Computed values

InGaO$_{3}$ (R$\bar{3}$, No. 148), biaxial ε$_{∥}$ = -1.6%, (0001) plane
functional: PBE+D3(BJ)
calculated band gap: 1.82 eV
lab value: unstrained InGaO3 (β-Ga2O3 type, C2/m): band gap 3.3 eV (approximate)

Pb$_{2}$ZrTiO$_{6}$ (PZT 50/50) (Amm2, No. 38)
functional: mBJ
electron effective mass: 1.19 electron masses

V$_{3}$Mn$_{3}$Sn$_{2}$ (Pm, No. 6), +1% uniaxial deformation along [010]
functional: DFT (PBEsol)
remark: doubtful
lattice constant a: 5.317 Å
lattice constant b: 4.305 Å
lattice constant c: 5.399 Å
density: 8.186 g/cm³
mean distance to the nearest neighbour: 2.416 Å
shortest distance from V to its first shell of neighbours: 2.261 Å

GeSi$_{3}$C$_{3}$Sn (P3m1, No. 156), biaxial ε$_{∥}$ = +3%, (0001) plane
functional: DFT (PBEsol)
remark: doubtful
energy relative to the unstrained cell: 19.25 meV/atom

Sr$_{2}$SnNbO$_{6}$ (P4/mmm, No. 123)
functional: MACE-MPA-0 (machine-learned potential)
volume: 13.8 Å³ per atom

LuGa$_{2}$AlO$_{6}$ (R3, No. 146)
functional: DFT (PBE)
static dielectric constant: 15.6

NiAl$_{2}$ (I4/mmm, No. 139), under +6.75% shear between [001] and [100]
functional: DFT (PBEsol)
lowest optical phonon at the zone centre (negative if imaginary): 166.6 cm⁻¹

hcp lutetium
functional: DFT (PBEsol)
resistivity times mean free path, ρλ (in the basal plane): 13.49 10⁻¹⁶ Ω m²
resistivity times mean free path, ρλ (along c): 5.801 10⁻¹⁶ Ω m²